DFT results

| crystal | symmetry | case | functional | remark | isotropic ¹³⁹La hyperfine coupling a [MHz] | axial ¹³⁹La hyperfine coupling b (A∥ = a + 2b) [MHz] |
|---|---|---|---|---|---|---|
| hexagonal La2O3 | P-3m1 | Fe on La's site, charge 0, spin 5/2, about C3v symmetry, nucleus: La with 7 O at 2.33 to 2.74 Å, 3.36 Å from the atom with the most spin, mean of 3 alike | HSE | hardly checked against measurements for such a metal; the isotropic part lacks core polarization | 5.65 | 0.68 |